Computed values

compound & case & method & remark & E_sol per Dy (bixbyite Dy2O3 → monoclinic HfO2) [eV per Dy] \\
\hline
Pca2_1 Hf0.5Zr0.5O2 (100) slab in vacuum (6 cation layers) & polar axis c, Hf and Zr in alternate planes, 1×2 cell, bare, doped with 2 Dy for Hf and 1 O vacancy per 51 Å² cell, dopants in the middle layers & r2SCAN+rVV10 & not checked against measurements; the doped film is only metastable; includes a rearrangement of a face & 0.595 \\